DFT results

Formula; Space group; Theory; Result
C30H38O6; P-1, no. 2; r2SCAN+rVV10; "mean Bader basin volume V_Bader of C 9.1 Å^3; mean Bader basin volume V_Bader of H 6.5 Å^3; mean Bader basin volume V_Bader of O 15.8 Å^3"
NbNi9In2; P4/mmm, no. 123; r²SCAN; DOS at the Fermi level 0.54 per eV per atom